DFT results

When θ-CuAl2(101), Al/Cu-terminated, covered by an atomic N adlayer (1.41 nm² cell) is calculated with r2SCAN+rVV10//rev-vdW-DF2 (remark: not checked against measurements; the surface itself rearranges), the mean formation energy per adsorbate (0.7 per nm², against N2(g)) is -1.30 eV, the mean formation energy per adsorbate (4.3 per nm², against N2(g)) is -1.20 eV and the mean formation energy per adsorbate (6.4 per nm², against N2(g)) is -1.19 eV.